| Crystal | Case | Functional | Remark | C_Q (e²qQ/h) of ¹⁷O [MHz] |
|---|---|---|---|---|
| amorphous InGaZnO4 (a-InGaZnO4) | O atom (bonded to 3 In and 1 Ga; 3.80 Å from the defect) at interstitial H (charge -1; as a hydroxyl; nearest metals Zn at 2.4 Å, Zn at 2.5 Å, In at 2.6 Å, Zn at 3.0 Å and Ga at 3.4 Å) | LAK on r2SCAN geometries | such values missed their lab check; a learned potential made the glass; metals trap two of the electrons, and in HSE06 such forms are almost never as stable as charge +1 | 3.57 |